PBEsol predicts that a neutral Ge vacancy in AgBGeO4 [I-4] (28-atom cell, from the pure elements) (remark: doubtful) has a ΔE_f of 7.36 eV.
MACE-MPA-0 (machine-learned potential) predicts that neutral Pd on the Pt site (Pd_Pt) in RhPtPdSn [Pmmm] (supercell size: 32 atoms, reference: pure elements) has a ΔE_f of -0.01 eV.
HISS gives RhAg7 [Fm-3m] a density of states within about 0.4 eV of the Fermi energy of 0.281 states/eV per atom.
rVV10 gives Sn5Ge9 [Imm2] a density of states within about 0.4 eV of the Fermi energy of 0.106 states/eV per atom.
r²SCAN+SOC predicts that a neutral Au vacancy defect (Vac_Au) (site 3 of 3) in Hf3Au5 [P4/mmm] (32-atom host supercell, Au-rich regime) (remark: doubtful: it includes the strain energy of another functional's geometry) has a ΔE_f of 1.50 eV.
r²SCAN+rVV10 predicts that PbFAt [P4/nmm] has a hole effective mass (harmonic mean over directions) of 0.700 m0.
r2SCAN predicts that F incorporated on the S sublattice (F_S) (next to 3 Cd and 3 Pb) in Pb2Cd2SnS5 [R-3m] (1 of 20 replaced) has a c lattice constant of 52.66 Å, a ⟨d_NN⟩ (dopant site, 6-fold coordination) of 2.882 Å and a relative variation of the volume per atom of 0.957 %.
HISS gives YSc2Pd4Zn(11-20) surface [R-3m] (6.8 Å slab) a density of states within about 0.2 eV of the Fermi energy of 0.469 states/eV per atom.